Simulation summary

Task: estimate the r²SCAN result for the (0001) surface of KMg2ScSe2S2 (space group P-3m1).
Answer: surface energy γ 0.6 J m⁻²

Task: estimate the r2SCANh result for Sm8Si4O14Te5Se (space group I41/amd, No. 141).
Answer: ΔE vs. competing phases 37 meV/atom

Q: What does derived from AMSET without the carriers' screening of phonons (r2SCAN's bands fitted to HSE06's, with spin-orbit coupling), and from the phonons' Boltzmann equation (r2SCAN+rVV10) give for PdBr2 (space group R-3, No. 148)?
A: The n-type zT_max at 600 K with κ_lat extrapolated from 300 K is 0.66.

Q: What does r²SCAN give for the Cd2ZnGaSi2As5S(1-10) surface (space group P1, No. 1)?
A: The surface energy γ is 0.6 J m⁻².

Task: estimate the r²SCAN result for Cu2BeTiSe4 (space group P-42m).
Answer: shear modulus 27 GPa and Young's modulus 65 GPa

Q: What does r²SCAN give for NbMoGeSi3 (space group P4mm)?
A: The incompressibility is 189 GPa.

Q: What does PBE0, of the electrons alone, at long wavelengths give for NaScTi2O6 (space group R-3)?
A: The linear birefringence is 0.518 and the optical index n is 1.876.

Q: What does Ziman's formula (on r2SCAN's electron-phonon coupling, with PBEsol's spin-orbit correction) give for ThB2C (space group R-3m, No. 166) (spin-orbit: if heavy)?
A: The (1/ρ)(dρ/dT) of the phonon-limited resistivity at room temperature in r2SCAN with any SOC correction is 0.461 % per K.

Q: What does GGA-PBEsol give for Ag4Zn (space group I4/m, No. 87)?
A: The average linear CTE at room temperature from full quasi-harmonic PBEsol calculations is 22.1 10⁻⁶/K and the degree of cancellation of the positive part of the thermal expansion by negative-γ phonon modes at room temperature with the PBEsol functional is 0.00 %.

Q: What does a fit to the RPA's screening (on r2SCAN's bands) give for Cs2SnTe4 (space group Pnma, No. 62)?
A: The screening wave vector is 1.08 Å⁻¹.

Task: estimate the r2SCAN+rVV10 result for Pt2Se3S (space group P-3m1).
Answer: magnetization M 0.0 μB/atom

Task: estimate the G₀W₀@r2SCAN result for MgAu2Ga (space group P63/mmc, No. 194).
Answer: τ_e at 2 eV (G₀W₀) 16.0 fs, λ_IMFP of electrons at an energy of 2 eV (G0W0) 13.4 nm, λ_IMFP of electrons at an energy of 5 eV (G0W0) 3.2 nm, quasihole lifetime at 2 eV from one-shot GW 12.2 fs and hole IMFP at 2 eV (G0W0) 10.7 nm

Task: estimate the r2SCAN+rVV10 result for CuBe4N3 (space group R-3m).
Answer: magnetization M 0.0 μB/atom

Q: What does r²SCAN give for HfTaNi (space group P4/mbm, No. 127)?
A: The enthalpy of formation is -0.3 eV per atom.

Q: What does r2SCAN+rVV10 give for K5SnP3 (space group P21/c, No. 14) (temperature: 300)?
A: The r2SCAN Boltzmann-transport lattice thermal conductivity κ_l along the best-conducting direction at room temperature is 0.73 W m-1 K-1, the r2SCAN-BTE orientationally averaged lattice thermal conductivity at room temperature in the isotopically pure limit is 0.63 W m-1 K-1, the four-phonon contribution to the total scattering rate of heat-carrying phonons at room temperature (BTE, r2SCAN) is 12.4 %, the κ-weighted median phonon MFP (r2SCAN, BTE, 300 K) is 13.1 nm, the a-axis lattice thermal conductivity at room temperature (r2SCAN, phonon BTE) is 0.71 W m-1 K-1 and the b-axis lattice thermal conductivity at room temperature from the Boltzmann transport equation with r2SCAN is 0.53 W m-1 K-1.

Q: What does HSE give for Pb2TiGeO6 (space group P4mm)?
A: The theoretical VBM–CBM gap is 1.2 eV.

Q: What does r²SCAN give for the Tl2Sb2O(PO4)2(010) surface (space group P21/c, No. 14)?
A: The IP is 5.9 eV.

Task: estimate the HSE result for Ba2Pb (space group Fm-3m, No. 225).
Answer: volume 51 Å^3/atom

Q: What does Boltzmann equation in r2SCAN give for La2Si2As2P3H (space group P21, No. 4) (temperature: 300)?
A: The average κ_L at room temperature (BTE, r2SCAN) is 5.12 W m-1 K-1, the smallest principal value of the lattice thermal conductivity tensor at room temperature calculated with the r²SCAN functional is 2.33 W m-1 K-1, the r2SCAN anisotropy ratio (max/min) of the lattice thermal conductivity κ_L at room temperature is 3.3, the mode-averaged phonon linewidth normalized by frequency at room temperature with the r2SCAN meta-GGA is 0.9 % and the wave-like tunneling fraction of the lattice thermal conductivity at room temperature from the Boltzmann transport equation with r2SCAN is 3.69 %.

Q: What does HSE give for In2SeS (space group P212121, No. 19)?
A: The theoretical VBM–CBM gap is 1.9 eV.

Task: estimate the Boltzmann equation in r2SCAN result for Cs2CuNbTe4 (space group Fddd, No. 70) (temperature: 300).
Answer: avg. lattice thermal conductivity (LTC) at room temperature with the r2SCAN meta-GGA 0.41 W m-1 K-1, lattice contribution to the thermal conductivity along the least conducting axis at room temperature, calculated by solving the BTE with the r²SCAN functional 0.17 W m-1 K-1, max-to-min anisotropy ratio of the phonon thermal conductivity at room temperature from r²SCAN BTE calculations 4.41, ⟨Γ/ω⟩ (phonon BTE, r2SCAN, 300 K) 6.24 % and wave-like tunneling fraction of the lattice thermal conductivity at room temperature from the Boltzmann transport equation with r2SCAN 22.76 %

Q: What does r²SCAN give for the (103) surface of Cd2SiAs4 (space group I-4)?
A: The surface energy γ is 0.2 J m⁻².

Task: estimate the r2SCAN+rVV10 result for SrMgI4 (space group Pnma).
Answer: volume 44 Å^3/atom

Task: estimate the HSE result for MgSn2O5 (space group Cmc21).
Answer: magnetization M 0.0 μB/atom